Computed values

crystal  symmetry  system  functional  result
CaMnAs  P4/nmm  -  DFT (LDA)  DOS near EF (about ±0.2 eV) 0.544 states/eV per atom; spin polarisation near the Fermi level 12.80 %; maximum atom-resolved spin moment 2.003 μB
Y2CuZnP2O2  P-4m2  in the unit cell of Y2CuZnAs2O2  DFT-HSE06  DOS near EF (about ±0.2 eV) 0.153 states/eV per atom
YAl2  P6/mmm  -1% biaxial strain in the (0001) plane  DFT-HSE06  DOS near EF (about ±0.2 eV) 0.335 states/eV per atom; average band velocity magnitude at EF 7.077 10⁵ m/s; avg. in-plane stress (+ = tension) -2.041 GPa
V2Pd  P4/nmm  under an applied pressure of 2 GPa  DFT-HSE06  DOS near EF (about ±0.2 eV) 0.610 states/eV per atom